{"compound": "nonpolar o-phase (Pbcn) Hf0.5Zr0.5O2 (011) film with 8 layers of metal ions and vacuum on both sides", "system": "indexed using lattice parameters 4.9, 5.7 and 5.2 Å, alternating planes of hafnium and zirconium, uptake of 3 H2O per 38 Å² cell on each face", "method": "r2SCAN+rVV10", "remark": "not checked against measurements; sensitive to the arrangement of H", "ECoN in cation layer 7 (numbered from the side with the higher vacuum level)": 5.7, "ECoN in cation layer 8 (numbered from the side with the higher vacuum level)": 5.6}
{"compound": "abstraction reaction Ni(TMEDA)Cl2 + NH2 -> Ni(CH3N(CH3)CH2CHN(CH3)CH3)Cl2 + NH3 (gas phase)", "system": "tmeda: tetramethylethylenediamine", "method": "r2SCAN-D4//ωB97X-D3(BJ)", "remark": "the same calculation in ωB97M-V missed its lab check on activation energies; spin-contaminated", "ΔH‡(298 K) relative to separated reactants on the doublet surface [kJ/mol]": 38.6}
{"compound": "an O vacancy near the interface of Hf0.5Zr0.5O2/SiO2 on Si(001)", "system": "2.2 Å into the amorphous SiO2 from interface 4, the lower (001) face of Si against SiO2, at a site bonded to 2 Si", "method": "HISS", "remark": "one site in one model; one charge is only metastable; the same calculation in HSE06 missed its lab check", "E_t − E_v (+1/0), Si [eV]": -0.13}
{"compound": "tin substituting for indium together with added fluorine near the amorphous HfO2/amorphous In2O3 interface", "system": "in the amorphous In2O3, 0.3 Å away from interface 1", "method": "r2SCAN", "remark": "one site in one model; its depth differs with its charge; not checked against measurements", "binding energy versus interstitial F 5.8 Å into amorphous In2O3, positive if bound, E_F at the center of the a-In2O3 band gap [eV]": -0.02, "fluorine binding energy with respect to interstitial F 5.8 Å into amorphous In2O3 (positive = bound), Fermi level at the conduction-band minimum of amorphous In2O3 [eV]": -0.02}
{"compound": "amorphous GeS2", "system": "reaction Ge-S + H2S → Ge-SH + H-S of one molecule with one Ge-S bond, at one 2.21 Å bond picked as typical, with the attacked Ge bonded to 4 S, and the leaving S to 2 Ge at an angle of 98° to the bond, in the product", "method": "r2SCAN+rVV10", "remark": "a learned potential made the glass", "atoms-in-molecules (AIM) charge on the Ge undergoing attack [e]": 1.34, "net Bader charge on the departing S [e]": -0.31, "QTAIM charge of the molecule's S atom [e]": -0.32, "transferred-H Bader charge [e]": -0.02}
{"compound": "In-Ga-Zn oxide (amorphous, 1:1:2 metal atomic ratio)", "system": "O atom (bonded to 2 In and 2 Zn; 3.19 Å from the defect) at an O vacancy with one H 4.3 Å away (charge -1; as H on metal; the missing O was bonded to 2 In and 2 Zn; the metals nearest to the vacant site are In at 1.7 Å, Zn at 1.9 Å, Zn at 2.0 Å, Zn at 2.6 Å and Zn at 3.3 Å)", "method": "HSE06 on r2SCAN geometries", "remark": "such values missed their lab check; a learned potential made the glass; it may ionize in a larger cell; metals trap two of the electrons, and in HSE06 such forms are almost never as stable as charge +1; includes a lasting rearrangement of the glass", "¹⁷O NMR quadrupolar coupling parameter C_Q [MHz]": -2.16}
{"compound": "orthorhombic Hf0.5Zr0.5O2 capacitor with TiN(111) electrodes and an excess of 5.6 oxygen atoms per nm²", "system": "Si on Hf's site (2.0 Å into the orthorhombic Hf0.5Zr0.5O2 from the electrode's outer plane that the polarization points towards; nearest its centre are Si at 0.0 Å, O at 1.7 Å and O at 1.8 Å) in a stack", "method": "PBEsol on r2SCAN geometries", "remark": "atoms' shifts narrowly missed their lab check; one small model of the interface; the oxide has a head-to-head domain wall; includes a wider rearrangement of the stack; atoms move off their sites", "initial-state O 1s binding energy shift due to the defect, for a single atom 1.7 Å from the defect centre [eV]": -0.40, "initial-state O 1s binding energy shift due to the defect, for a single atom 1.8 Å from the defect centre [eV]": 0.15, "defect-induced Ti 2p core-level binding energy shift (initial-state approximation, single atom at 2.5 Å from the defect centre, lower-valued of 2 groups there) [eV]": -0.69, "initial-state Ti 2p core-level shift (CLS) in binding energy due to the defect for a single atom at 2.5 Å from its centre (higher in value of 2 inequivalent sites there) [eV]": -0.10, "initial-state Hf 4f binding energy shift due to the defect, for a single atom 2.8 Å from the defect centre [eV]": -0.37, "initial-state Ti 2p binding energy shift due to the defect, for a single atom 2.9 Å from the defect centre [eV]": -0.22}
{"compound": "single Sc atom on unsupported 1H-phase WS2 monolayer with a W vacancy and three of the S atoms bonded to it also missing, cut from the upper face", "method": "HSE06+rVV10 on r2SCAN+rVV10 geometries", "remark": "not checked against measurements; leaving the opening costs more", "penetration barrier from above, relative to the landing site [eV]": 0.26, "E_b(bottom→top) through the sheet, referenced to the landing site [eV]": 0.06}